DFT results

With rev-vdW-DF2, we obtain for the band of the bend of OH bonded to Hf (mixed with the torsion of OH bonded to Hf; one mode per cell) at the reacting site after the step O-HfBr3* + H2O → O-HfBr2(OH)* + HBr (earlier: HfBr4 binds at O-H and loses Br as HBr) on hydroxylated α-cristobalite SiO₂(101) (single silanols, 4.9 OH/nm²) (1.6 nm² supercell) (remark: not checked against measurements; the product may have lower forms; less sure, as it couples to atoms that were held) an out-of-plane IR intensity per cell of 55 km/mol.